Calculated properties

Task: estimate the r2SCAN result for substitutional P on the Si site at the ZrSi2(010)/Si(001) interface (2D concentration of 1.69×10¹⁴ atoms per cm²) (remark: the contact is strongly strained; an idealized interface; this method failed its lab check).
Answer: segregation energy (from the interior of Si) -0.63 eV, segregation energy (from the interior of ZrSi2) 0.03 eV and partition energy (inside ZrSi2 less inside Si) -0.66 eV

Task: estimate the HSE06 result for the GaAs/Ge(110) heterojunction with Sb replacing an interfacial Ge atom (2D concentration of 1.46×10¹⁴ atoms per cm²).
Answer: segregation energy (from the interior of Ge) -0.04 eV